clean (100)-oriented tungsten surface, one impact of a neutral 25 eV He atom, incident along the normal, on a line that passes 1.18 Å from W at the top and 1.37 Å from W 1.5 Å below the top, slab at 0 K, depths below the host's highest atom, negative above it by r²SCAN molecular dynamics (remark: one trajectory, not a mean) -> E_kin,slab(t = 0.4 fs) 0.00 eV, E_kin,slab(t = 2.2 fs) 0.00 eV, E_kin,slab(t = 4.1 fs) 0.00 eV, E_kin,slab(t = 6 fs) 0.00 eV, E_kin,slab(t = 8 fs) 0.01 eV, E_kin,slab(t = 10.1 fs) 0.10 eV
clean m-HfO₂(1̄11), one impact of a neutral 25 eV Ar atom, incident along the normal, on a line that passes 0.83 Å from O 1.0 Å below the top and 1.46 Å from Hf 1.5 Å below the top, slab at 0 K, depths below the host's highest atom, negative above it by r²SCAN molecular dynamics (remark: one trajectory, not a mean) -> E_kin,slab(t = 207.8 fs) 8.25 eV
clean Si(100)-p(2×2) with buckled dimers, one impact of a neutral 5 eV H atom, incident along the normal, aimed at a point 0.1 Å from the highest Si atom, on a line that passes 0.10 Å from Si at the top and 1.82 Å from Si 1.4 Å below the top, slab at 0 K, depths below the host's highest atom, negative above it by r²SCAN molecular dynamics (remark: one trajectory, not a mean) -> E_kin,slab(t = 10.5 fs) 1.03 eV, E_kin,slab(t = 12.5 fs) 0.95 eV, E_kin,slab(t = 14.7 fs) 0.91 eV, E_kin,slab(t = 57.7 fs) 0.70 eV
bare Cu(111), one impact of a neutral 5 eV H atom, incident along the normal, on a line that passes 0.71 Å from Cu at the top and 1.90 Å from Cu at the top, slab at 0 K, depths below the host's highest atom, negative above it by r²SCAN molecular dynamics (remark: the total energy wasn't well conserved; one trajectory, not a mean; leaves out the loss to the electrons, which may be larger) -> E_kin,slab(t = 0.3 fs) 0.00 eV, E_kin,slab(t = 2.2 fs) 0.00 eV, E_kin,slab(t = 4 fs) 0.00 eV, E_kin,slab(t = 5.8 fs) 0.00 eV, E_kin,slab(t = 6.7 fs) 0.03 eV, E_kin,slab(t = 8 fs) 0.12 eV